[r2SCAN] LaMg4Rh (Pmma, No. 51), (100) face, top layer half a layer of Mg, then LaMgRh: work function = 3.20 eV
[r²SCAN+rVV10] CoMnS2 (P-4m2, No. 115): exfoliation energy = 20.8 meV/Å², exfoliation energy = 82 meV/atom, layer states at Fermi level = 0.27 per eV per atom, layer band overlap = 0.35 eV
[r2SCAN] PbTaS2 (P6_3/mmc, No. 194), (0001) face, top layer Pb, then S: work function = 2.89 eV
[r²SCAN with HSE06 band edges] Mg6SeS5 (C2/m), Mg vacancy, site 8j at 0.24 0.33 0.75: emission width at 300 K (electron capture at charge -1) = 0.42 eV
[HSE06] diamond cubic Si, pair made of a substitutional Sb atom and a substitutional N atom: binding energy (positive if they attract) (N_Si(-1) + Sb_Si(+1) → N_Si–Sb_Si(0)) = 1.45 eV
[HSE06 on a learned potential's paths] SnBr2 (Pnma, No. 62), Br hopping between interstitial positions, ion charge: -1, path: the easiest: migration barrier = 0.09 eV
[r²SCAN+U] BaSr2FeO5 (Immm, No. 71): net moment = 0.44 μB per atom
[r2SCAN] Ho6Ni2Sn (Immm, No. 71), (100) face, top layer Ho, then Ho and Ho2Ni2Sn: work function = 2.91 eV
[HSE06] orthorhombic SiP (Cmc2_1, No. 36), P-site C, Wyckoff position 4a (0, 0.11, 0.35) (remark: further charges may be stable): transition level above valence band (0/-1) = 0.84 eV, transition level below conduction band (0/-1) = 1.03 eV
[r2SCAN] La5Zn2Sn (I4/mcm, No. 140), (001) face, top layer Sn, then 2 La: work function = 4.13 eV
[r2SCAN] ZnxMg1−xGeP2 (x = 0.375) (I-42d, No. 122), random mixed crystal: mixing energy = 10.6 meV/atom, interaction parameter = 0.181 eV per shared site, density = 3.41 g/cm³, volume above Vegard's law = 0.0 %
[r2SCAN] Ca2RhCuIn (Imm2), (011) surface, ending in Ca over Rh and, on the other side, ending in Ca over Cu: mean surface energy = 0.95 J/m², mean tensile surface stress averaged over directions = 0.6 N/m
[HSE06] cubic GaAs, pair made of Ga-site Cu and Ga-site B: transition level above valence band (0/-1) = 0.13 eV, transition level below conduction band (0/-1) = 1.22 eV, transition level above valence band (-1/-2) = 0.57 eV, transition level below conduction band (-1/-2) = 0.78 eV
[r²SCAN+rVV10] MgHgCd2Se4 (I-42m, No. 121), (101) face, top layer half a layer of Hg, then Se: filled surface states above valence top = 0.76 eV, tensile surface stress averaged over directions = 0.1 N/m
[HSE06] calcite-type ZnCO3, Zn-site Eu: transition level above valence band (+1/0) = 3.17 eV, transition level below conduction band (+1/0) = 2.66 eV
[r²SCAN+rVV10] CaSb2 (P2_1/m, No. 11), (10-2) face, top layer Sb, then Sb and Ca: surface energy = 0.51 J/m²